Computed values

At the DFT-r2SCAN level, HfTiO4 in Pbcn shows a volume of 11.3 Å³ per atom.

At the DFT-r2SCAN level, Sc6O5N in P4/mmm, no. 123 shows an energy of formation of -3.00 eV per atom.